Simulation summary

At the r2SCAN on r2SCAN+rVV10 geometries level, the reaction Si-C + H2S → Si-SH + H-C of one molecule with one Si-C bond in amorphous Si-O-C network in which 9% of the atoms are C and none are H (model stoichiometry Si42C10O64) (for one 2.05 Å bond picked to give a low-energy transition state, where C bonded to 4 Si (at 100°, 101° and 113° to the bond) is displaced from Si bonded to 2 O and 2 C) (remark: not checked against measurements; the glass is a bond-switching model) shows an energy of the pre-reaction complex relative to the gas-phase molecule and the bare glass of -0.16 eV.